First-principles data

Mg₃Ga, (111)-oriented film, about 12 Å thick, with In for the outermost Ga | SCAN+rVV10 (remark: doubtful) | density of states within about 0.2 eV of the Fermi level 0.377 states/eV per atom
Y2IrIn (P4/mmm), (110) surface, 4.9 Å film | hybrid DFT (HSE06) | density of states within about 0.2 eV of the Fermi level 0.506 states/eV per atom
Ru4AuAl5 (P4/mmm), (110) surface, 8.6 Å film | PET-OMat-S (machine-learned potential) | surface energy 1.79 J/m²
Ti₃Se₄ (P6₃/m), Re at the Ti position (Re_{Ti}), 1 in 12 | hybrid DFT (HSE06) | density of states within about 0.4 eV of the Fermi level 0.404 states/eV per atom
KTi₂F₇ (Cmmm), neutral Ti interstitial (Tiᵢ), 30-atom cell, from the pure elements | hybrid DFT (HSE06) (remark: doubtful: it includes the strain energy of another functional's geometry) | formation energy 2.70 eV
ordered AlAs₀.₅Sb₀.₅ (R3̄m), Bi at the Sb position (Bi_{Sb}), 1 in 13 | r2SCAN+SOC | density of states within about 0.4 eV of the Fermi level 0.325 states/eV per atom
MnCo₅Ga₆ (Immm), (001) slab, 6.0 Å film | PBEsol+DMFT | largest lasting moment of a d shell in the paramagnet 3.253 μB | largest instantaneous moment of a d shell 3.454 μB
Ru₄RhPt₃ (P4mm) | hybrid DFT (HSE06) | theoretical band gap 0.00 eV